- Pt6CoNiSi8 (space group Cm), +3% biaxial strain in the (001) plane, other dimensions held: DFT-PBEsol N(E) within ~0.4 eV of EF 0.294 states/eV per atom, mean biaxial stress (tension positive) 11.20 GPa
- Mg1 Pb1 Te4 Zn2 (space group No. 115): MACE-MPA-0 (machine-learned potential) (remark: without LO-TO splitting) top zone-centre optical mode 251 cm^-1
- C1 P2 Th1 (space group No. 166): DFT-r2SCAN density 7.482 g/cm3, average nearest-neighbor distance 2.000 Å, cell parameter a 8.094 Å, c 10.77 Å, average distance from the P site to the atoms in its nearest-neighbour shell 1.698 Å
- Ge1 Ni1 Pt1 Si1 (space group No. 6), under 5 GPa: DFT-PBEsol cell volume per atom 14 Å³ per atom